Crystal & Case & Functional & Remark & ¹⁷O quadrupolar coupling constant C_Q [MHz] & η$_{Q}$ \\
\hline
amorphous InGaZnO4 of low density (5.24 g/cm³) & O atom (bonded to 2 Ga and 1 Zn; 2.87 Å from the defect) at an O vacancy holding one H (charge -1; as H on metal; the missing O was bonded to 2 In and 2 Zn; nearest metals In at 1.7 Å, Zn at 1.8 Å, In at 2.1 Å, Zn at 2.3 Å and Ga at 3.4 Å) & r2SCAN meta-GGA & such values missed their lab check; a learned potential made the glass; it may ionize in a larger cell; metals trap two of the electrons, and in HSE06 such forms are almost never as stable as charge +1 & 4.98 & 0.40 \\